## monoclinic HfO$_{2}$(001) film with Ti$_{3}$AlC(001) top and bottom electrodes, Al atom (bonded to 1 O at 1.87 Å and 7 Ti at 2.74 to 3.10 Å; 3.2 Å from the defect's centre; in the electrode's outer plane) at La on Ti's site (0.5 Å outside the electrode's outer plane) in a stack
PBEsol ΔSCF on r2SCAN geometries results
remark: atoms' shifts narrowly missed their lab check; one small model of the interface; atoms move off their sites; the stack's own moments are left out; the frozen core made Al's shifts 12% off in test molecules
Al 2p XPS chemical shift from the mean line of the electrode interior in the defect-free stack: 0.34 eV
initial-state part of ΔE$_{B}$(Al 2p) w.r.t. the mean E$_{B}$ of interior electrode sites with the defect absent: 0.33 eV
Al 2p BE shift due to core-hole screening, relative to the mean line inside the electrode with the defect absent: 0.01 eV

## ZrSiO4 in I41/amd, Al on Si's site next to a vacancy of O, charge +1, atom: Al with 4 O at 1.71 to 1.97 Å, part of the defect
PBEsol ΔSCF on r2SCAN geometries results
remark: such values missed their lab check, which had only other elements
Al 2p binding energy minus that of aluminum substituting for silicon in charge state -1: 1.27 eV

## GaN(0001)–Al$_{2}$O$_{3}$ interface structure, Al atom (bonded to 4 O at 1.76 to 1.81 Å; 2.3 Å from the defect's centre; 4.7 Å into the amorphous Al2O3 from the interface at the Ga face (0001) of GaN) at interstitial H (charge +1; 2.6 Å into the amorphous Al2O3 from the interface at the Ga face (0001) of GaN) in a stack
r2SCAN ΔSCF on HSE06 geometries results
remark: atoms' shifts narrowly missed their lab check; one small model of the interface; the glass has partly ordered; the frozen core made Al's shifts 12% off in test molecules
Al 2p CLS vs. mean BE inside defect-free a-Al$_{2}$O$_{3}$: 0.67 eV

## TaN(001)–amorphous Al$_{2}$O$_{3}$–TaN(001) junction with O added at an areal density of 4.8 nm⁻², Al atom (bonded to 1 F at 1.71 Å and 3 O at 1.75 to 1.79 Å; bonded to the added F; 3.5 Å into the amorphous Al2O3 from the electrode's outer plane) at interstitial F (2.0 Å into the amorphous Al2O3 from the electrode's outer plane) in a stack
r2SCAN ΔSCF results
remark: atoms' shifts narrowly missed their lab check; one small model of the interface; the stack has a lower, rebuilt form; the frozen core made Al's shifts 12% off in test molecules
XPS binding-energy shift of Al 2p from the same atom's defect-free value: 0.51 eV

## AlN (aluminum nitride), Ga–vacancy defect pair (Ga$_{\mathrm{Al}}$–V$_{\mathrm{N}}$), charge +3, atom: Al with 4 N at 1.83 to 2.20 Å and 3 Al at 2.64 Å, 2.6 Å from the defect
HSE06 ΔSCF on r2SCAN geometries results
remark: such values missed their lab check, which had only other elements
ΔBE(Al 2p) vs. defect-free bulk: 1.76 eV

## Mo(110)–amorphous Al$_{2}$O$_{3}$–Mo(110) junction with O added at an areal density of 6.2 nm⁻², Al atom (bonded to 3 O at 1.72 to 1.77 Å and 1 C at 1.89 Å; bonded to the added C; 2.8 Å into the amorphous Al2O3 from the electrode's outer plane) at C on O's site (0.9 Å outside the electrode's outer plane) in a stack
PBEsol ΔSCF on r2SCAN geometries results
remark: atoms' shifts narrowly missed their lab check; one small model of the interface; the stack has a lower, rebuilt form; includes a wider rearrangement of the stack; atoms move off their sites; the shift's zero is unsure by a few tenths of an eV; the frozen core made Al's shifts 12% off in test molecules
ΔBE(Al 2p) vs. the defect-free a-Al$_{2}$O$_{3}$ average at 3–5.5 Å from the metal: -1.72 eV
initial-state part of the Al 2p XPS chemical shift, measured from the mean line position 3–5.5 Å away from the metal in amorphous Al$_{2}$O$_{3}$ with the defect absent: -1.16 eV
final-state contribution to the Al 2p core-level shift relative to the average line 3 to 5.5 Å from the metal in defect-free amorphous Al$_{2}$O$_{3}$: -0.56 eV

## alpha-Al2O3 in R-3c, interstitial Ir, charge +3, atom: Al with 6 O at 1.85 to 1.94 Å, 1 Ir at 2.26 Å and 1 Al at 2.29 Å, part of the defect
PBEsol ΔSCF on r2SCAN geometries results
remark: such values missed their lab check, which had only other elements; metastable, as the same atoms form a lower defect
ΔBE(Al 2p) vs. defect-free bulk: 1.46 eV

## rutile titanium dioxide in P4$_{2}$/mnm, no. 136, Al–vacancy defect pair (Al$_{\mathrm{Ti}}$–V$_{\mathrm{O}}$), charge +1, atom: Al with 5 O at 1.77 to 1.88 Å, part of the defect
r2SCAN ΔSCF results
remark: such values missed their lab check, which had only other elements
Al 2p binding energy minus that of aluminum substituting for titanium in charge state -1: -0.13 eV
initial-state contribution to the Al 2p core-level shift relative to substitutional Al on the Ti site in charge state -1: -0.14 eV
final-state contribution to the Al 2p core-level shift relative to Al on the Ti site in charge state -1: 0.01 eV

## AlAs (aluminum arsenide), Cu incorporated on the Al sublattice (Cu$_{\mathrm{Al}}$), charge -2, atom: Al with 4 As at 2.41 to 2.48 Å, 4.0 Å from the defect
HSE06 ΔSCF on r2SCAN geometries results
remark: such values missed their lab check, which had only other elements; one k-point can split like atoms by about 0.3 eV
ΔBE(Al 2p) vs. defect-free bulk: -0.74 eV

## amorphous Al$_{2}$O$_{3}$ on an amorphous SiO$_{2}$ substrate, Al atom (bonded to 1 H at 1.69 Å and 4 O at 1.82 to 1.92 Å; bonded to the added H; 0.3 Å into the amorphous Al2O3 from the interface) at an O vacancy with added 2 H (charge +2; 1.8 Å into the amorphous Al2O3 from the interface) in a stack
HSE06 ΔSCF results
remark: atoms' shifts narrowly missed their lab check; one small model of the interface; includes a wider rearrangement of the stack; the frozen core made Al's shifts 12% off in test molecules
XPS binding-energy shift of Al 2p from the same atom's defect-free value: 1.62 eV

## rhombohedral AlLaO3 in R-3c, rhombohedral, Bi replacing Al, charge 0, atom: Al with 6 O at 1.78 to 1.95 Å, 3.8 Å from the defect
r2SCAN ΔSCF results
remark: such values missed their lab check, which had only other elements
ΔBE(Al 2p) vs. defect-free bulk: -0.31 eV
initial-state contribution to the Al 2p core-level shift relative to the perfect crystal: -0.27 eV
final-state term of the Al 2p CLS (referenced to the defect-free bulk): -0.04 eV

## 4H-SiC(0001)/Al$_{2}$O$_{3}$ interface structure, Al atom (bonded to 3 O at 1.81 to 1.91 Å and 1 Al at 2.48 Å; 1.9 Å from the defect's centre; 5.0 Å into the amorphous Al2O3 from the interface at the C face (000-1) of 4H-SiC) at an O vacancy (charge 0; 5.3 Å into the amorphous Al2O3 from the interface at the C face (000-1) of 4H-SiC) in a stack
PBEsol ΔSCF on HSE06 geometries results
remark: atoms' shifts narrowly missed their lab check; one small model of the interface; the frozen core made Al's shifts 12% off in test molecules
Al 2p CLS vs. mean BE inside defect-free a-Al$_{2}$O$_{3}$: -0.70 eV
Al 2p binding energy shift due to initial-state effects, relative to the line averaged over the interior of the amorphous Al$_{2}$O$_{3}$ before the defect is introduced: -0.20 eV
total minus initial-state Al 2p BE shift, both measured from the mean line inside the amorphous Al$_{2}$O$_{3}$ with the defect absent: -0.50 eV

## 4H-silicon carbide in P6$_{3}$mc, no. 186, Al–F defect pair (Al$_{\mathrm{Si}}$–F$_{\mathrm{i}}$), 4H polytype, charge 0, on the Si site with 4 C at 1.88 to 1.89 Å, atom: Al with 1 F at 1.72 Å, 3 C at 1.92 to 1.95 Å and 3 Si at 2.62 to 2.64 Å, part of the defect
r2SCAN ΔSCF results
remark: such values missed their lab check, which had only other elements
Al 2p binding energy minus that of aluminum substituting for silicon in charge state -1: 1.24 eV
initial-state contribution to the Al 2p core-level shift relative to substitutional Al on the Si site in charge state -1: 1.14 eV
final-state contribution to the Al 2p core-level shift relative to Al on the Si site in charge state -1: 0.10 eV

## amorphous Al$_{2}$O$_{3}$ on an amorphous InGa$_{3}$Zn$_{2}$O$_{8}$ substrate, Al atom (bonded to 4 O at 1.71 to 1.86 Å; 1.9 Å from the defect's centre; 0.4 Å into the amorphous InGa3Zn2O8 from the interface) at N on O's site with added H (charge +6; 1.6 Å into the amorphous InGa3Zn2O8 from the interface) in a stack
PBEsol ΔSCF on HSE06 geometries results
remark: atoms' shifts narrowly missed their lab check; one small model of the interface; includes a wider rearrangement of the stack; an unsure alignment; a final state kept from drawing electrons into an empty level; the frozen core made Al's shifts 12% off in test molecules; includes this model's interface dipole
Al 2p CLS vs. mean BE inside defect-free a-Al$_{2}$O$_{3}$: 1.20 eV
Al 2p binding energy shift due to initial-state effects, relative to the line averaged over the interior of the amorphous Al$_{2}$O$_{3}$ before the defect is introduced: 1.29 eV
total minus initial-state Al 2p BE shift, both measured from the mean line inside the amorphous Al$_{2}$O$_{3}$ with the defect absent: -0.09 eV

## Al$_{2}$O$_{3}$ on the As-terminated In$_{0.5}$Ga$_{0.5}$As(001) surface, Al atom (bonded to 5 O at 1.78 to 1.98 Å; bonded to the added O; 1.6 Å into the amorphous Al2O3 from the interface) at an As dangling bond (backed by one Al, one Ga and one In) with added OH (charge 0; 0.6 Å into the In0.5Ga0.5As from the interface) in a stack
HSE06 ΔSCF results
remark: atoms' shifts narrowly missed their lab check; one small model of the interface; the alloy is an ordered stand-in; the frozen core made Al's shifts 12% off in test molecules
Al 2p CLS vs. mean BE inside defect-free a-Al$_{2}$O$_{3}$: 0.12 eV

## fully strained Al$_{0.25}$Ga$_{0.75}$N on (0001) GaN, Al atom (bonded to 1 H at 1.76 Å and 4 N at 1.93 to 2.00 Å; bonded to the added H; 1.6 Å into the Al0.25Ga0.75N from the interface at the Ga face (0001) of GaN) at interstitial H (charge -1; 2.3 Å into the Al0.25Ga0.75N from the interface at the Ga face (0001) of GaN) in a stack
r2SCAN ΔSCF on HSE06 geometries results
remark: atoms' shifts narrowly missed their lab check; one small model of the interface; the alloy is an ordered stand-in; the frozen core made Al's shifts 12% off in test molecules
shift in the aluminum 2p core-electron binding energy from its mean inside the pristine Al$_{0.25}$Ga$_{0.75}$N: -0.57 eV